Computed values

* amorphous Ga-Zn oxide (Ga:Zn = 5:1), Ga atom (bonded to 4 O; 2.66 Å from the defect) at interstitial H (charge -1; as H on metal; nearest metals Ga at 1.7 Å, Ga at 1.9 Å, Ga at 2.7 Å, Ga at 3.3 Å and Ga at 3.4 Å): r²SCAN (remark: not checked against measurements; a learned potential made the glass; usually not the lowest form at this charge; without the cell's charged background, about 0.2 eV higher per unit of positive charge; with the core hole its sign may differ) initial-state Ga 1s binding-energy shift (relative to its element's mean in the defect-free film) 0.01 eV, initial-state Ga 1s binding-energy shift (relative to the same atom without the defect) -0.08 eV